Task: estimate the PET-OMAD-S (machine-learned potential) result for TeMoO6 (P4/mmm).
Answer: lowest zone-center optical phonon frequency (negative if imaginary) -375.1 1/cm

Q: What does PBEsol give for PbCr3 (Pm-3n, #223) (remark: doubtful)?
A: The lowest zone-center optical phonon frequency (negative if imaginary) is 55.49 1/cm.